rev-vdW-DF2 gives Ru(EtCp)2 adsorbed on bare cubic TaN(100), distorted (coverage 0.65 per nm², intact) (remark: partly dissociated, with a bond stretched by over 18%; the thin slab distorts; the surface is metastable, as it has a lower form; a bond of the surface opens) a d_min(Ru_ads-Ta_surf) of 2.31 Å.